Simulation summary

wurtzite CdSe (P63mc), -1% uniaxial strain along [0001] by rev-vdW-DF2 -> lowest Γ-point phonon frequency excluding acoustic modes (imaginary reported as negative) 38.01 cm⁻¹
trigonal IMgPZn (P3m1), +0.8% biaxial strain in the (0001) plane by PET-OMat-S (machine-learned potential) -> lowest Γ-point phonon frequency excluding acoustic modes (imaginary reported as negative) 46.70 cm⁻¹